Computed values

mBJ run on LaScSi₂O₇ (C2, no. 5), nitrogen incorporated on the oxygen sublattice (site 3 of 4), x_N = 7.14% finished: net spin moment of the cell = 1 μB, largest spin moment on one atom = 0.592 μB
GGA-PBE run on Ta₃Ga₂(1 0 0) surface (P4/mbm, no. 127), film thickness 10.3 Å (remark: doubtful: it includes the strain energy of another functional's geometry) finished: surface energy = 2.6 J/m²
GGA-PBEsol run on Pt₃In₇ (Im3̄m, no. 229) finished: lattice constant a = 9.448 Å [experiment: a = 9.435 Å (D8f)]
HSE06@PBE run on GaAlSb2 (R3m), (11-20) surface, 4.4 Å film finished: theoretical band gap = 1.7 eV